Calculated properties

hexagonal cadmium selenide, point defect Pt<sub>i</sub>; DD-RSH-CAM; closest platinum–selenium distance, charge state +2 2.48 Å; closest platinum–selenium distance, charge state +1 2.36 Å; closest platinum–selenium distance, charge state 0 2.39 Å